Computed values

When post-perovskite calcium tin oxide is calculated with WC, the enthalpy of formation is -2.42 eV atom⁻¹.

When Hf$_{3}$ZrSn$_{2}$S$_{4}$Se$_{8}$ [Cm] is calculated with MACE-MPA-0+D3(BJ) (machine-learned potential), the enthalpy of formation is -1.11 eV atom⁻¹.

When a 2D sheet of Hf$_{4}$PtS$_{10}$ [C2/m] (1L) is calculated with vdW-DF-C09 (remark: doubtful: it includes the strain energy of another functional's geometry), the enthalpy of formation is -1.44 eV atom⁻¹.

When HfZr$_{2}$CN$_{2}$ [I4/mmm] is calculated with r2SCAN-L (remark: doubtful: it includes the strain energy of another functional's geometry), the enthalpy of formation is -1.66 eV atom⁻¹.

We ran PBEsol on TaV$_{2}$W$_{2}$Si$_{10}$ [I4/mmm] and found that its enthalpy of formation is -0.49 eV atom⁻¹.

We ran PBEsol on Zr$_{2}$Zn$_{3}$ [Cmcm] and found that its enthalpy of formation is -0.28 eV atom⁻¹.

When MgZnS$_{2}$ [P3m1] is calculated with PET-OMat-S (machine-learned potential), the enthalpy of formation is -1.11 eV atom⁻¹.

When Sr$_{3}$In$_{4}$Ga$_{2}$ [C2/m] is calculated with SG4 (remark: doubtful: it includes the strain energy of another functional's geometry), the enthalpy of formation is -0.43 eV atom⁻¹.

When a 2D sheet of TaPtSe$_{5}$ [Cmcm] (1L) is calculated with MS-B86bl (remark: doubtful: it includes the strain energy of another functional's geometry), the enthalpy of formation is -0.50 eV atom⁻¹.

We ran PBEsol on Cu4Sn [P4/nbm] and found that its enthalpy of formation is 0.12 eV atom⁻¹.

When a 2D sheet of Hf$_{2}$NbSnS$_{8}$ [P2/m] (1L) is calculated with HSE06+D3(BJ) (remark: doubtful: it includes the strain energy of another functional's geometry), the enthalpy of formation is -1.20 eV atom⁻¹.

When Sc$_{2}$Pt$_{2}$Ga [Immm] is calculated with r2SCAN, the enthalpy of formation is -1.16 eV atom⁻¹.

When Sn$_{2}$WMo$_{2}$S$_{10}$ [Cm] is calculated with LDA (remark: doubtful: it includes the strain energy of another functional's geometry), the enthalpy of formation is -0.67 eV atom⁻¹.

We ran r2SCAN on Ga$_{2}$Se$_{2}$S$_{3}$ [Cm] and found that its enthalpy of formation is -0.50 eV atom⁻¹.

When tungsten(VI) oxide [P6$_{3}$/mcm] is calculated with optB86b-vdW (remark: doubtful: it includes the strain energy of another functional's geometry), the enthalpy of formation is -2.22 eV atom⁻¹. When WO3 (P21/c) is measured, the formation enthalpy is -201.45 kcal/mol (298 K, yellow form).

When Li$_{12}$Ta$_{3}$BiO$_{16}$ [R3m] is calculated with LDA (remark: doubtful: it includes the strain energy of another functional's geometry), the enthalpy of formation is -2.59 eV atom⁻¹.

When Ti$_{3}$VAl$_{2}$C$_{2}$ [P$\bar{3}$m1] is calculated with PBEsol, the enthalpy of formation is -0.72 eV atom⁻¹.

We ran HSE06 on BaSr$_{2}$Ca$_{4}$ [P3m1] (remark: doubtful: it includes the strain energy of another functional's geometry) and found that its enthalpy of formation is 0.04 eV atom⁻¹.

When YAuIn [P$\bar{6}$2m] is calculated with PET-OMAD-S (machine-learned potential), the enthalpy of formation is -0.81 eV atom⁻¹.

When LaLu2NbO7 [Cmcm] is calculated with BLYP (remark: doubtful: it includes the strain energy of another functional's geometry), the enthalpy of formation is -3.58 eV atom⁻¹.

When CaMg4NbO6 [C2/m] is calculated with r2SCAN, the enthalpy of formation is -2.61 eV atom⁻¹.

We ran LDA on Sc$_{8}$As$_{4}$SbPSe$_{2}$ [C2/m] (remark: doubtful: it includes the strain energy of another functional's geometry) and found that its enthalpy of formation is -1.53 eV atom⁻¹.

When BeZnTe$_{2}$ [Cm] is calculated with HSE06, the enthalpy of formation is -0.54 eV atom⁻¹.

We ran rVV10 on In$_{6}$Ga$_{2}$TeSe$_{7}$ [Cm] and found that its enthalpy of formation is -0.46 eV atom⁻¹.

We ran LDA on AuAg$_{3}$In [R3m] (remark: doubtful: it includes the strain energy of another functional's geometry) and found that its enthalpy of formation is 0.03 eV atom⁻¹.

We ran HSE06 on CaAuZn$_{3}$ [Cmcm] (remark: doubtful: it includes the strain energy of another functional's geometry) and found that its enthalpy of formation is -0.35 eV atom⁻¹.

When RuSn [Pm-3m] is calculated with r2SCAN+SOC, the enthalpy of formation is -0.06 eV atom⁻¹.

We ran HSE06 on WSnS$_{3}$Se [Pmm2] (remark: doubtful: it includes the strain energy of another functional's geometry) and found that its enthalpy of formation is -0.20 eV atom⁻¹.

We ran HSE06 on Ni$_{3}$PtO$_{8}$ [P$\bar{3}$m1] (remark: doubtful: it includes the strain energy of another functional's geometry) and found that its enthalpy of formation is -0.58 eV atom⁻¹.

When HgZn4Se2Te3 [R3m] is calculated with HSE06, the enthalpy of formation is -0.59 eV atom⁻¹.

We ran r2SCAN on YSc$_{2}$Ti$_{3}$Pt$_{3}$ [Amm2] and found that its enthalpy of formation is -0.92 eV atom⁻¹.

We ran optB86b-vdW on Tl$_{2}$ZnF$_{4}$ [I4/mmm] (remark: doubtful: it includes the strain energy of another functional's geometry) and found that its enthalpy of formation is -2.10 eV atom⁻¹.